the (112)[1-10] symmetric tilt grain boundary in C11b WSi2 by PBEsol + SOC + Landauer transport (remark: the same calculation in r2SCAN missed its lab check on pure metals' clean boundaries; sensitive to the cell, as the crystal has few channels) -> specific resistance 10.2 fΩ m², mean electron reflection probability 61.1 %, Landauer conductance per area 0.05978 ×10¹⁵ S/m²
the reaction Ti(NH)Br3* + H* → Ti(NH)Br2* + HBr* on N/Ti-terminated TiN(100) by harmonic transition-state theory on rev-vdW-DF2 (remark: this method missed its lab check on barriers; freeing the products takes more than this barrier; a reactant or product has no intact minimum) -> log10 of the forward rate constant in s⁻¹ (200 °C, per site at unit coverages) -5.2, log10 of the forward rate constant in s⁻¹ (300 °C, per site at unit coverages) -1.8, log10 of the forward rate constant in s⁻¹ (400 °C, per site at unit coverages) 0.5